Calculated properties

WSi$_2$ (C11b), (112)[1-10] symmetric tilt GB, Al on Si site, replacing silicon 2.8 Å from the grain-boundary plane, one solute atom for every 0.82 nm² / r²SCAN (remark: not checked against measurements) / segregation energy E$_{seg}$ (zero: solute substituting in bulk WSi$_2$, negative: bound): -0.09 eV
W-site Cu at the commensurate tetragonal WSi$_2$(110)/TiN(111) heterointerface, Ti-terminated on the TiN side, solute coverage 1 atom per 0.71 nm², 4:9 coincidence cell, 0.2° rotation, TiN strained 1.2% and 0.4% / RPBE (remark: not checked against measurements; an idealized interface, with no sites tried inside the TiN) / E$_{seg}$ at the most stable segregation site, relative to a substitutional site in bulk WSi$_2$ (negative if bound): -2.12 eV
B substituting for Si at the coincidence interface of tetragonal WSi2(110) with Si-terminated 3C-SiC(111), solute coverage 1 atom per 0.71 nm², 4:9 coincidence cell, 0.2° rotation, SiC strained -1.7% and -2.5% / r²SCAN (remark: not checked against measurements; an idealized interface, with no sites tried inside the SiC) / E$_{seg}$ at the most stable segregation site, relative to a substitutional site in bulk WSi$_2$ (negative if bound): 0.02 eV